Simulation summary

crystal; symmetry; system; theory; displacement of Sn from the lattice site [Å]
beta-Si3N4; No. 176; Sn replacing Si (Sn_Si), net charge -2, off-centre Sn in the optimised geometry, akin to an interstitial with an adjacent vacancy; r2SCAN; 1.79